First-principles data

LaNi2 intermetallic (space group Fd-3m) (keeping the ZrNi2 lattice) was studied in r²SCAN+rVV10, where its density of states within about 0.2 eV of the Fermi level equals 0.589 states/eV per atom and its largest spin moment on one atom equals 0.000 μB. Zn6S2Se3Te (space group Cm) (-3.6% [010] uniaxial strain, lateral dimensions fixed) was studied in DFT (PBEsol), where its theoretical smallest direct gap equals 0.952 eV.